Within harmonic transition-state theory on rev-vdW-DF2, SiH2OC(CH3)(CHC(CH3)(O))* → acac* + SiH2* on Ir(211) (acac: acetylacetonate) (remark: this method missed its lab check on barriers; the saddle has no imaginary mode on a rigid slab; the barrier may be too low, as DFT didn't follow the whole path) is found to have a log10 of the backward rate constant in site⁻¹ s⁻¹ at 300 °C and unit coverages of 5.1.
the reaction SiI3N(CH3)2* → SiI2N(CH3)2* + I* on Si-terminated NbSi2(10-12) was studied in harmonic transition-state theory on RPBE//rev-vdW-DF2 (remark: further bonds break past the saddle; the reactant is unbound in this method, so this means little), where its log10 of the rate constant of the forward reaction in s⁻¹ at 200 °C equals 11.2, its log10 of the rate constant of the forward reaction in s⁻¹ at 300 °C equals 11.4 and its log10 of the rate constant of the forward reaction in s⁻¹ at 400 °C equals 11.5.
a 6-atom In cluster on Ru(0001), with a full layer of H in fcc hollows (minimum-energy configuration found, non-reacted with the surface) was studied in GGA-PBEsol (remark: the same calculation in r2SCAN+rVV10 missed its lab check; a larger cell may hold a lower, longer shape), where its energy per atom to break the cluster up completely into isolated adatoms on the surface equals 0.07 eV, its E_(N−1) + E1 − EN (adsorbed clusters and isolated adatom) equals -0.09 eV, its binding energy per atom relative to free atoms (positive = bound) equals 2.63 eV, its reaction energy for dissociation into adsorbed fragments of 4 and 2 atoms equals 0.02 eV and its reaction energy for dissociation into adsorbed fragments of 3 and 3 atoms equals -0.05 eV.
Within r²SCAN, the sessile Lomer edge dislocation in cubic GaSb (space group F-43m, cubic) (Burgers vector 1/2⟨110⟩, line along ⟨110⟩, glide plane (001), core structure: 5/7 ring, dipole array with cores 22 Å apart) (remark: not checked against measurements; the crystal between the cell's cores is strongly sheared) is found to have an elastic energy prefactor Kb²/(4π) of the dislocation line of 0.454 eV/Å and an excess volume per unit length, mean of the Ga and Sb cores of 4.0 Å³/Å.
A surface Ge atom (bonded to H and 2 Ge, and to Cl of the adsorbate; level with the adsorbate-free surface's top heavy atom) beside reacted SOCl2 (split into ClOS (on Si) and Cl (on Ge)) on Si0.5Ge0.5(100)-(2×1), with one H on each dimer atom (coverage 0.82 per nm²) was studied in HSE06 ΔSCF on r²SCAN+rVV10 geometries (remark: its lab check passed, but had no case like this; one random arrangement of the alloy; a 3p hole stands in for the 3d one; other products may be lower), where its Ge 3d5/2 core-level binding energy (CLBE, from the surface's pre-adsorption vacuum level, aligned to one measured peak) equals 34.58 eV and its germanium 3d5/2 core-electron binding energy shift (ΔCEBE) from the same level in the substrate equals 0.90 eV.
the aqueous-phase reaction [Hf(OH)2(H2O)6]²⁺ + H3PO4 → [Hf(HPO4)(H2O)6]²⁺ + 2 H2O (ligand, in any protonation state: phosphate) was studied in LC-ωPBE-D3(BJ)/SMD//B3LYP-D4 with no outer waters (remark: not checked against measurements, and ωB97M-V/SMD's mean absolute error on binding constants is 8.1 log units), where its log K at 25 °C equals 10.0.
the reaction Rh(C2H4)2(acac)(g) + 23/2 O3(g) → Rh(s) + 2 C2H4(g) + 5 CO2(g) + 23/2 O2(g) + 7/2 H2O(g) (acac: acetylacetonate) was studied in r²SCAN+rVV10//rev-vdW-DF2 (remark: this method missed its lab check, putting depositions too far uphill), where its electronic energy of reaction equals -43.61 eV, its Gibbs free energy of reaction at 200 °C and 1 bar partial pressure of each gas equals -50.17 eV, its Gibbs free energy of reaction at 300 °C and 1 bar partial pressure of each gas equals -51.55 eV and its Gibbs free energy of reaction at 400 °C and 1 bar partial pressure of each gas equals -52.89 eV.
A Ga atom (bonded to 5 O; 3.66 Å from the defect) at an O vacancy holding one H (charge +1; as H on metal; the missing O was bonded to 1 Ga and 2 Zn; nearest metals Ga at 1.6 Å, Zn at 2.0 Å, Zn at 2.1 Å, Zn at 3.4 Å and Ga at 3.6 Å) in amorphous InGaZnO4 of low density (5.24 g/cm³) was studied in LAK on r²SCAN geometries (remark: such values missed their lab check; a learned potential made the glass; the sign means little, as η is near 1), where its ⁷¹Ga quadrupole coupling constant (C_Q) equals -12.4 MHz.
layered hexagonal (held flat) Al0.67Sc0.33N with In on 4.17% of the cation sites (stress-free, one quasi-random Al30Sc16In2N48 cell) was studied in HSE06 on r²SCAN+rVV10 geometries (remark: not checked against measurements), where its E_VBM − E_VBM(wurtzite), aligned at the anions equals 1.23 eV and its CBM relative to wurtzite CBM (aligned at the anions) equals -0.50 eV.
the P63mc phase of GaN incorporating 2.7×10²¹ Cd atoms per cm³ in place of 6.25% of its Ga atoms (periodically repeated neutral dopants, lattice constants fixed at the undoped r2SCAN values, no SOC) was studied in r²SCAN (remark: not checked against measurements; its carriers are neither clearly free nor bound; the valence band edge is ill-defined), where its shift due to doping of the lowest-energy minority-spin level arising from the splitting of the valence band maximum (VBM) equals -0.175 eV, its minority-spin spectral weight of the lowest level of the split valence band edge equals 55 %, its doping-induced energy shift of the second-lowest VBM sublevel, minority spin equals 0.624 eV and its minority-spin spectral weight carried by the second-lowest level arising from the splitting of the valence band maximum (VBM) equals 37 %.
the gas-phase ion-pair formation e⁻ + ZnEt2(thf) → ZnEt(thf)⁺ + C2H5⁻ + e⁻ (thf: tetrahydrofuran) was studied in B2GP-PLYP-D3(BJ)//ωB97X-D3(BJ) (remark: not checked against measurements), where its 0 K thermochemical threshold energy equals 7.97 eV.
Within HSE06 on r²SCAN+rVV10 geometries, tetragonal (P42/nmc) ZrO2:Gd with Gd at a cation-site fraction of 6.25% and compensating V_O at an O-site fraction of 1.56% (0% biaxial strain relative to the polar phase's (111) plane, lowest-energy orientation for this phase, one Zr30Gd2O63 SQS cell) (remark: not checked against measurements; 4f levels left out) is found to have a highest occupied level relative to that of the polar Pca2_1 film, aligned at the anions of -0.15 eV and a conduction band minimum relative to that of the polar Pca21 film (aligned at the anions) of 0.46 eV.
A nickel interstitial defect in polar orthorhombic HfO2 (space group Pca2_1, orthorhombic) was studied in HSE (remark: a lower state may be missing; this method missed its lab check on levels), where its FWHM at 300 K of the luminescence from electron capture by a centre of charge +2 equals 0.81 eV.
Within HSE06-D3(BJ)//r²SCAN+rVV10, the reaction O-H* + (O)2Zr(NMe2)2* → (O)3Zr(NMe2)* + HNMe2 (later ligand exchange; following O-H* + Zr(NMe2)4 → O-Zr(NMe2)3* + HNMe2 and then O-H* + O-Zr(NMe2)3* → (O)2Zr(NMe2)2* + HNMe2; the grafted Zr is bonded to four O of the surface) on hydroxylated monoclinic ZrO2(-111) with 4.5 bridging OH/nm² (in-plane supercell area 1.33 nm²) (remark: not checked against measurements; may be largely strain; the initial surface has a lower form) is found to have a reaction energy with products at infinite separation of 1.58 eV and a reaction energy with products still adsorbed of -0.07 eV.
An O atom (bonded to 4 Zn; 3.80 Å from the defect) at interstitial H (charge +1; as a hydroxyl; nearest metals Zn at 2.4 Å, Zn at 2.5 Å, Zn at 2.5 Å, Zn at 2.6 Å and Ga at 2.8 Å) in amorphous mixed oxide of indium, gallium and zinc in the atomic proportions 1:3:6 was studied in r²SCAN (remark: not checked against measurements; a learned potential made the glass; without the cell's charged background, about 0.2 eV higher per unit of positive charge; with the core hole its sign may differ), where its ΔEB(O 1s, initial state) with respect to the pristine-film O average equals -0.33 eV and its initial-state ΔBE(O 1s) vs. the same atom without the defect equals 0.08 eV.
Within PBE0-D3(BJ) on r²SCAN+rVV10 geometries, the reaction Si-O + H2O → Si-OH + H-O of one molecule with one Si-O bond in La2Si2O7 with an amorphous structure (at one typical 1.64 Å bond of the attacked SiO4 unit, leaving O shared by 1 Si and 2 La, its other bonds at 95° and 118° to this one) (remark: the same calculation in r2SCAN+rVV10 missed its lab check on reaction energies; a learned potential made the glass; other bonds change too; the search is unsure in glasses with a metal) is found to have a product-state energy with the free molecule plus empty glass as the zero of energy (negative = more stable) of 0.25 eV.